We ran ωB97M-V/SMD//B3LYP-D4 with no outer waters on aqueous-phase [Mo(C<sub>6</sub>H<sub>4</sub>O<sub>2</sub>)(H<sub>2</sub>O)<sub>4</sub>]+ (octahedral, quartet, ligand bound by 2 phenolic O; ligand, in any protonation state: catecholate) (remark: a structure keeps a stray imaginary mode) and found that its intrinsic atomic orbital charge on Mo is 1.48 e, its intrinsic atomic orbital charge on the catecholate ligand is -1.22 e, its mean intrinsic atomic orbital charge per water ligand is 0.19 e, its intrinsic atomic orbital charge on the most positive H is 0.444 e and its spin population on Mo is 2.81.